We ran r2SCAN+rVV10 on 37.3TiO$_{2}$–32.1GeO$_{2}$–26.9HfO$_{2}$–3.6La$_{2}$O$_{3}$ glass (mol%) (remark: a learned potential made the glass) and found that its mass density ρ$_{m}$ is 5.61 g/cm³.
We ran r2SCAN+rVV10 on Sb$_{34}$Ge$_{29}$Te$_{37}$ glass (remark: a learned potential made the glass) and found that its dens. is 5.765 g/cm³, its Young's modulus E is 29.999 GPa, its mean coordination number (MCN) is 3.017, its average bond distance is 2.757 Å and its energy of formation from the elements is 0.077 eV per atom.